crystal	space group	system	method	remark	result
Zn4SeS3	P-43m	O on S's site, an ordered alloy, with the pure elements as reservoirs	r²SCAN with HSE06 band edges	not checked against measurements	defect formation energy with E_F halfway between the VBM and CBM -0.50 eV; equilibrium charge state for a mid-gap Fermi level 0.00 e
clean (0001) face of Al₂O₃ in the alpha phase	-	C atom (in C11H10Co2O5; bonded to 2 C and 2 Co) of the adsorbed product of the step CCTBA → CO* + C11H10Co2O5* (CCTBA dissociates at its Co-C bond), surface concentration Γ = 0.73 nm⁻²	r²SCAN on r²SCAN+rVV10 geometries	the product may have lower forms	ground-state Bader charge of C -0.26 e; final-state Bader charge of C, including the core-hole charge -1.17 e; Bader electrons gained by the adsorbate upon core-hole creation (overestimates the charge transfer) 0.20
(101) α-cristobalite SiO₂ bearing 4.9 Si-H bonds per nm²	-	etch step (*O)3SiH + H2O(g) → (*O)2SiH(OH) + *OH (H2O breaking the Si-O back bond), lateral cell size: 1.63 nm²	r²SCAN+rVV10	not checked against measurements	energy change on adsorption of the intact reactant (negative if bound) -0.28 eV; reaction energy from separated reactants to product 0.45 eV; ΔE_r for the best of the sites examined (separated reactants to product) -0.07 eV
antipolar orthorhombic (Pbca) HfO₂ co-doped with 6.25 cat.% Al and 6.25 cat.% Nb	-	epitaxially strained to the (001) plane of the polar phase at -2% biaxial strain, in its own lowest-energy orientation, single Hf₂₈Al₂Nb₂O₆₄ SQS	HSE06 on r²SCAN+rVV10 geometries	not checked against measurements	calculated E_g (counting any defect levels) 4.56 eV
Ga₃AlP₄	P-43m	As substitutional on P, ordered alloy, at the chemical-potential limit that minimizes the defect formation energy, μ_As = -0.9 eV and μ_P = -1.05 eV referenced to the elements	r²SCAN with HSE06 band edges	not checked against measurements	energy of formation for net charge 0 with the electron chemical potential at the VBM 0.07 eV; defect formation energy with E_F halfway between the VBM and CBM 0.07 eV
second intermediate in the aqueous cleavage of the Ge-N bond of GeF3-NHGe(OH)3 (a cluster model of the oxidised surface of a nitride of Ge) by OH⁻	-	3 further explicit waters, etchant at 1 mol/L, associative path; at this point: adduct	B3LYP-D4/C-PCM	-	Ge-N bond distance (bond to the leaving group) 1.842 Å; Ge–O distance to the incoming group 1.801 Å; entering group–reaction centre–leaving group bond angle 121 degrees
Mo3Al	Pm-3n	Be migration by the vacancy mechanism, starting from Be on Mo's site and a vacancy of Mo, whose lowest pair has Be moved to Al's site	optB86b-vdW on r²SCAN geometries	not checked against measurements; an upper bound; activation energies built on it missed their lab check	E_m (3D) 2.68 eV; highest transition-state energy among the impurity hops, referenced to the ground-state impurity–vacancy complex 2.06 eV
rupture of the Si–N linkage upon HF₂⁻ attack on Si(OH)₃–NHSiH₃ (a molecular model of silicon nitride) in aqueous media	-	2 additional explicit water molecules, 1 M etchant, associative mechanism	LC-ωPBE-D3(BJ)/SMD//B3LYP-D4	this method missed its lab check; ωB97M-V's Si-N barriers are far below those from measured etch rates	ΔG‡ at 25 °C (maximum rise in G from the reactants or any prior minimum) 52.6 kJ mol⁻¹; log10 of the Eyring rate constant per bond (s⁻¹) at 25 °C and 1 M etchant 3.6